DFT results

With r²SCAN+rVV10, we obtain for TiPdNiSn intermetallic (F$\bar{4}$3m) a mean density of states in a window of roughly ±0.2 eV centred on E$_F$ of 0.596 states/eV per atom and an average Fermi velocity of 3.486 10⁵ m/s.
With GGA-PBEsol, we obtain for Be$_2$Si$_2$PSbAs$_2$ (P1) an atomic volume of 19.4 Å³/atom.
With GGA-PBEsol, we obtain for TiSiNbGe$_3$ (C2) a mean density of states in a window of roughly ±0.4 eV centred on E$_F$ of 0.342 states/eV per atom.
Calculations on a (11$\bar{2}$0)-oriented surface of Sn$_2$AsTe (R3m) (4.1 Å slab) with GGA-PBEsol yield a calculated E$_{gap}$ of 0.00 eV.
With HSE, we obtain for UPb$_2$TeO$_8$ (P2$_1$/c) a minimum interatomic distance of 1.808 Å.
With N12, we obtain for a neutral Al-on-W antisite (next to 12 Al) in TiW2Al5 (P4/mmm) (32-atom cell, from the pure elements) (remark: doubtful: it includes the strain energy of another functional's geometry) an E$_f$ of 0.27 eV.
With r²SCAN+rVV10, we obtain for Ti$_2$RuSi$_2$ (titanium ruthenium silicide) (P4/mbm) (remark: doubtful: it includes the strain energy of another functional's geometry) an E$_{form}$ of -0.83 eV per atom.
Calculations on Fe$_2$PdNi intermetallic (I4/mmm) with EAM (force field) yield an atomic volume of 12.5 Å³/atom.